{"formula": "the reaction Mo((CH3)3CN)2(N(CH3)2)2* → Mo(CH3C(CH2)(CH3)N)((CH3)3CN)(N(CH3)2)2* + H* on Mo(321) precovered with 1.8 (CH3)3CN per nm²", "case": "1.67 nm² cell", "xc": "harmonic transition-state theory on r2SCAN+rVV10//rev-vdW-DF2", "remark": "the same calculation in rev-vdW-DF2 missed its lab check on clean surfaces' barriers; may be too fast, as any rise to the separated fragments isn't counted", "log10(reaction probability per collision from the gas) at 300 °C, site blocking by the layer ignored": 0.0}
{"formula": "reaction Ru(CH3)Cp(CO)2* → Ru(CH2)Cp(CO)2* + H* on Ru(0001) precovered with 1.9 (Cp) per nm²", "case": "periodic surface cell of 1.59 square nanometres", "xc": "harmonic transition-state theory on RPBE//rev-vdW-DF2", "remark": "may be too fast, as any rise to the separated fragments isn't counted", "log10(reaction probability per collision from the gas) at 300 °C, site blocking by the layer ignored": -12.2}
{"formula": "reaction RhCp(CO)2* → RhCp(CO)* + CO* on Rh(100)", "xc": "harmonic transition-state theory on optB88-vdW//rev-vdW-DF2", "remark": "the same calculation in rev-vdW-DF2 missed its lab check on barriers", "log10 of the reaction probability per incident gas molecule at 300 °C": 0.0}